Calculated properties

Q: What does PBEsol give for Ca<sub>8</sub>Si<sub>19</sub>O<sub>40</sub>F<sub>12</sub> (P1)?
A: The formation energy per atom is -3.09 eV/atom.

Task: estimate the DD-r2SCANH with spin-orbit coupling result for Ba2MgTeO6 (Fm-3m).
Answer: calculated band gap 5.30 eV

Task: estimate the r2SCAN result for Al<sub>5</sub>GaPd<sub>3</sub> (P3m1).
Answer: ρ 5.64 g/cm^3, energy relative to competing phases 73 meV per atom, cohesive energy 4.28 eV/atom and electronic density of states at the Fermi level N(E<sub>F</sub>) 0.36 per eV per atom

Task: estimate the PBEsol result for LiNb2ReIn2 (P4/mmm).
Answer: formation energy per atom -0.15 eV/atom

Q: What does PBE give for AuBaSi (P-6m2)?
A: The net magnetization is 0.00 Bohr magnetons per atom.

Task: estimate the r2SCAN, from the optical spectrum result for Hf<sub>3</sub>CBi (Cmcm).
Answer: plasma frequency ω<sub>p</sub> of the free electrons 3.24 eV

Task: estimate the r2SCAN+rVV10 result for marcasite FeTe<sub>2</sub> (Pnnm).
Answer: ρ 8.23 g/cm^3, energy relative to competing phases -35 meV per atom and cohesive energy 3.41 eV/atom
When it is measured, the density is 8.094 g/cm³ (300 K) and the cohesive energy is 3.02 eV per atom (atomization enthalpy at 298 K, from formation enthalpy).

Q: What does an independent-particle absorption spectrum (r2SCAN+rVV10, shifted to HSE06's gap) give for NbOCl2 (Fddd) (gap: HSE06, wavelength: 420, thickness: 500)?
A: The calculated absorption onset relative to the band gap is 0.15 eV, the index of refraction n for 420 nm light is 2.63 and the birefringence at 420 nm is 0.993.

Q: What does r2SCAN give for scheelite-type WPbO<sub>4</sub>?
A: The high-frequency dielectric constant is 4.57, the lowest zone-centre optical mode frequency is 59 cm-1, the highest zone-centre vibrational frequency including the LO shift is 918 cm-1 and the average frequency ω<sub>avg</sub> of the polar lattice vibrations is 76 cm-1.
Experimentally, it has an electronic permittivity of 4.3 (single crystal, in the basal plane, 293 K, infrared reflectivity oscillator fit).

Task: estimate the r2SCAN result for AlMoLiSi (F-43m).
Answer: ρ 4.75 g/cm^3, energy relative to competing phases 386 meV per atom, cohesive energy 3.84 eV/atom and electronic density of states at the Fermi level N(E<sub>F</sub>) 0.46 per eV per atom

Task: estimate the r2SCAN result for MgY<sub>3</sub>H<sub>8</sub> (Pm-3m).
Answer: largest local moment 0.05 μB, volume magnetization μ<sub>0M</sub> 0.07 T and magnitude of the spin polarization at the Fermi level 14 %

Q: What does a learned potential, quasi-harmonic to first order, on a structure that the potential relaxed and DFT didn't give for BaLa12Ru4 (Im-3)?
A: The average linear thermal expansion coefficient at 300 K (machine-learning potential) is 7.3 ppm/K, the mean linear thermal expansion coefficient from 300 to 1000 K predicted by a machine-learning potential is 7.4 ppm/K, the Grüneisen γ (300 K, ML potential) is 0.51, the MLIP-predicted isochoric thermal pressure coefficient at 300 K is 0.60 MPa/K, the lattice thermal expansion coefficient (1/a)(da/dT) at 300 K with an ML potential is 7.3 ppm/K and the linear thermal expansion coefficient along the b axis at 300 K from a machine-learned potential is 7.3 ppm/K.

Q: What does r2SCAN, of the electrons alone, at long wavelengths give for B4 MgS?
A: The Δn is 0.023 and the refraction index is 1.939.
As measured, MgS (Fm-3m) has a refractive index of 2.268 (at 589 nm, 298 K).

Task: estimate the r2SCAN+rVV10 result for Th<sub>2</sub>RbSe<sub>6</sub> (Immm).
Answer: ρ 6.42 g/cm^3, energy relative to competing phases -31 meV per atom, cohesive energy 5.00 eV/atom and electronic density of states at the Fermi level N(E<sub>F</sub>) 0.08 per eV per atom

Q: What does PBEsol give for ZrTl (P4/mmm)?
A: The minimum eigenvalue of the electron-phonon resistivity tensor ρ<sub>e</sub>-ph at 300 K is 11.63 micro-ohm cm, the resistivity anisotropy ρ<sub>max</sub>/ρ<sub>min</sub> is 2.61, the ρ<sub>ph</sub>(77 K) from Ziman's resistivity formula is 2.64 micro-ohm cm, the phonon-limited temperature coefficient of resistivity α (300 K) is 0.352 % per K, the τ<sub>Drude</sub>(300 K) is 11.6 fs and the Drude plasma frequency ω<sub>p</sub> from PBEsol is 5.37 eV.

Task: estimate the r2SCAN result for Th<sub>2</sub>SiP<sub>6</sub>O<sub>21</sub> (P2<sub>1</sub>/m) (non-spin-polarized).
Answer: ρ 3.89 g/cm^3 and cohesive energy 6.02 eV/atom

Q: What does phonons alone in PBEsol, at 300 K give for CuSrSi (P6<sub>3</sub>/mmc)?
A: The electronic mean free path ℓ at T = 300 K is 6.3 nm.

Q: What does r2SCAN, from the optical spectrum give for PtCdSn (Pnma)?
A: The plasma frequency ω<sub>p</sub> of the free electrons is 4.88 eV.

Task: estimate the r2SCAN, for the best-conducting or the mean polarisation result for Al<sub>7</sub>SrP (I4mm).
Answer: first plasmon energy E<sub>p</sub> (best-conducting or mean polarisation) 14.93 eV

Q: What does r2SCAN give for Pt<sub>2</sub>Nb (Immm)?
A: The root mean square Fermi velocity is 6.75 10⁵ m/s.

Q: What does HSE06 give for Ra3B2Se6 (R-3c)?
A: The calculated minimum direct band gap is 3.41 eV.

Task: estimate the r2SCAN+rVV10 result for RhTeCl (C2/m).
Answer: net magnetization 0.00 Bohr magnetons per atom

Task: estimate the r2SCAN+rVV10 result for Na<sub>10</sub>K<sub>11</sub>Cl<sub>21</sub> (Imm2).
Answer: energy relative to competing phases 40 meV per atom

Task: estimate the r2SCAN result for Be<sub>3</sub>NiCo (P2/m).
Answer: ρ 5.66 g/cm^3, energy relative to competing phases 41 meV per atom, cohesive energy 4.45 eV/atom and electronic density of states at the Fermi level N(E<sub>F</sub>) 0.31 per eV per atom